Er on In's site in ZnInGaO4 (space group R3m) (ordered model, neutral, 1e20 defects/cm³, averaged over directions) was studied in r2SCAN + T-matrix and Boltzmann transport (remark: this method missed its lab check; the real, disordered material conducts heat much less well; probably a little high, from the phonon mesh), where its decrease in the lattice contribution to the thermal conductivity at 300 K equals 11 % and its increase in thermal resistivity at 300 K equals 4.8 m K/kW.

As on B's site in zinc-blende BP (space group F-43m) (charge +2, no free-carrier scattering, 1e20 defects/cm³) was studied in HSE06 (partly with r2SCAN force constants) + T-matrix and Boltzmann transport (remark: the same calculation in r2SCAN missed its lab check on dopants that give free carriers; from a small supercell, whose images affect the defect strongly), where its decrease in the lattice contribution to the thermal conductivity at 300 K equals 66 % and its increase in thermal resistivity at 300 K equals 3.6 m K/kW.

Vanadium at the silicon position in 3C-SiC (space group #216) (q = +1, n_def = 1 × 10²⁰ cm⁻³, no scattering by free carriers) was studied in r2SCAN + T-matrix and Boltzmann transport (remark: this method missed its lab check on dopants that give free carriers; the defect's scattering is probably a little low; may not be converged in the phonon mesh), where its decrease in the lattice contribution to the thermal conductivity at 300 K equals 43 % and its increase in thermal resistivity at 300 K equals 1.5 m K/kW.

Within PBEsol (partly with r2SCAN force constants) + T-matrix and Boltzmann transport, a Cl_N center in wurtzite AlN (space group #186) (defect charge +2, conc. 1E20 cm-3, w/o free-carrier scattering, directional avg.) (remark: the same calculation in r2SCAN missed its lab check on dopants that give free carriers; the defect's scattering is probably a little low) is found to have a decrease in the lattice contribution to the thermal conductivity at 300 K of 52 % and an increase in thermal resistivity at 300 K of 3.5 m K/kW.

Sn on Si's site in diamond cubic Si (space group Fd-3m) (neutral, 1e20 defects/cm³) was studied in PBEsol (partly with r2SCAN force constants) + T-matrix and Boltzmann transport (remark: the same calculation in r2SCAN missed its lab check), where its decrease in the lattice contribution to the thermal conductivity at 300 K equals 51 % and its increase in thermal resistivity at 300 K equals 8.0 m K/kW.

Within PBEsol (partly with r2SCAN force constants) + T-matrix and Boltzmann transport, a H_i center in zinc-blende GaAs (q = -1, n_def = 1 × 10²⁰ cm⁻³, no scattering by free carriers) (remark: the same calculation in r2SCAN missed its lab check on dopants that give free carriers; the defect's scattering is probably a little low; from a small supercell, whose images affect the defect strongly) is found to have a decrease in the lattice contribution to the thermal conductivity at 300 K of 44 % and an increase in thermal resistivity at 300 K of 22 m K/kW.

Within r2SCAN + T-matrix and Boltzmann transport, Mn on Ge's site in zinc-blende GeSi (space group F-43m) (ordered model, neutral, 3 unpaired electrons, 1e20 defects/cm³) (remark: this method missed its lab check; leaves out scattering by the defect's spin or reorientation; rough, as its electronic state depends on the k-points; the real, disordered material conducts heat much less well) is found to have a decrease in the lattice contribution to the thermal conductivity at 300 K of 78 % and an increase in thermal resistivity at 300 K of 28 m K/kW.

Within PBEsol (partly with r2SCAN force constants) + T-matrix and Boltzmann transport, a K_C center in diamond (C) (q = +1, S = 2/2, without phonon–carrier scattering, n_def = 1×10²⁰ cm⁻³) (remark: the same calculation in r2SCAN missed its lab check on dopants that give free carriers; leaves out scattering by the defect's spin or reorientation; from a small supercell, whose images affect the defect strongly; rough, as it relaxed to another structure than r2SCAN's; that move may be an artifact of one k-point; rough, as its distortion may be an artifact of one k-point) is found to have a decrease in the lattice contribution to the thermal conductivity at 300 K of 78 % and an increase in thermal resistivity at 300 K of 1.5 m K/kW.